Simulation summary

HSE06 on r2SCAN geometries run on amorphous Ga-Zn-O with Ga:Zn = 1:5, O atom (bonded to 4 Zn; 3.87 Å from the defect) at an O vacancy holding two H (charge +2; as one H on metal and a hydroxyl; the missing O was bonded to 2 Ga and 1 Zn; nearest metals Ga at 1.4 Å, Zn at 1.9 Å, Ga at 2.3 Å, Zn at 3.6 Å and Zn at 3.6 Å) (remark: such values missed their lab check; a learned potential made the glass; includes a lasting rearrangement of the glass) finished: quadrupole coupling C_Q of ¹⁷O = 3.55 MHz
r2SCAN+rVV10 run on one Pd atom on free-standing monolayer 1H-MoSe2 with a vacancy of one Mo and all its six Se neighbours (remark: this method missed its lab check; includes a lasting relaxation of the sheet; the empty opening is metastable) finished: binding energy (at its deepest site, against the free atom, positive if bound) = 5.43 eV, energy relative to the free atom (at the transition state for passing through) = -4.67 eV, energy relative to bulk Pd (at its deepest site) = -0.99 eV, energy relative to bulk Pd (at the transition state for passing through) = -0.23 eV, energy relative to an adatom on the pristine sheet (at its deepest site) = -2.94 eV, energy relative to an adatom on the pristine sheet (at the transition state for passing through) = -2.18 eV
r2SCAN meta-GGA run on monoclinic hafnium oxide, C–C complex (C_{O}–C_{O}), charge +2, at a 3-fold site of O, C1 symmetry, atom: the other of the defect's two C, with 1 C and 3 Hf as neighbours finished: single-atom (Einstein) wavenumber (stiffest axis, with all other atoms held) = 1376 cm-1, single-atom (Einstein) wavenumber (middle axis, with all other atoms held) = 462 cm-1, single-atom (Einstein) wavenumber (softest axis, with all other atoms held) = 391 cm-1
r2SCAN on r2SCAN+rVV10 geometries run on bixbyite In₂O₃ exposing an adsorbate-free (111) plane, surface In atom (bonded to 5 O, and to O of the adsorbate; 1.3 Å below the adsorbate-free surface's top heavy atom; one of 2 alike) beside reacted MoO2Cl2 (split into ClMoO2 (on In and O) and Cl (on In)), adsorbed at an areal density of 0.56/nm² (remark: other products may be lower) finished: Bader charge of In (ground state) = 1.94 e, Bader charge of In (with the core hole, counting its charge) = 2.38 e, range of the initial-state In 3d5/2 shifts over the like atoms (highest less lowest) = 0.12 eV
ωB97M-V//ωB97X-D3(BJ) run on gas-phase dissociation Si(nBu)F3⁺ → SiF3⁺ + nBu (remark: not checked against measurements) finished: dissociation energy at 0 K = 3.03 eV
HSE06 on r2SCAN geometries run on amorphous mixed oxide of indium, gallium and zinc in the atomic proportions 1:1:4, Zn atom (bonded to 4 O; 3.55 Å from the defect) at an O vacancy holding one H (charge +1; as H on metal; the missing O was bonded to 4 Zn; nearest metals Zn at 2.0 Å, Zn at 2.0 Å, Zn at 2.0 Å, Zn at 3.0 Å and Zn at 3.4 Å) (remark: such values missed their lab check; a learned potential made the glass) finished: quadrupole coupling C_Q of ⁶⁷Zn = 24.4 MHz
ωB97X-D3(BJ) run on transition state for formation of Pt(SiHCl₂)Cl(CO)₂ and HCl from PtCl₂(CO)₂ and SiH₂Cl₂ by homogeneous vapor-phase silylation, singlet pathway, elementary step 2 of 2 finished: magnitude of the imaginary frequency = 821 cm-1, Pt-H distance (additional bond between the two reactants) = 1.62 Å, Pt-H Mayer bond order (additional bond between the two reactants) = 0.55, total Hirshfeld charge on the first reactant's atoms = 0.01 e
ωB97M-V//r2SCAN+rVV10 run on amorphous SiO₂ with 4.1 OH/nm², reaction [C2H3O2]* + Ru(EtCp)(dmpd) → dmpd* + [C2H3O2]Ru(EtCp)* (Ru(EtCp)(dmpd) = (2,4-dimethylpentadienyl)(ethylcyclopentadienyl)ruthenium) at a full inhibitor layer of acetic acid (bound by AcOH + OH* → C2H3O2* + H2O; 3.4 per nm²), cell footprint 1.45 nm² (remark: not checked against measurements; a higher saddle may lie on the way; crowded by its periodic images; from a constrained structure, not a true saddle; one patch of a glass that a learned potential made; the slab has a lower form) finished: activation barrier (from the adsorbed state) = 3.02 eV